Computed values

Calculations on Ge5S3Se2 [R-3m] with LDA yield a calculated band gap Eg of 0.00 eV.

Calculations on Al3As2Sb [Imm2] (biaxially strained by +4.5% in the (010) plane, cell otherwise fixed) with r²SCAN yield a calculated band gap Eg of 1.30 eV.

Calculations on In3AlSb4 [I-42m] with B3LYP yield a calculated band gap Eg of 1.07 eV.

Calculations on Y4Au3Li [P4/mmm] with HSE yield a calculated band gap Eg of 0.00 eV.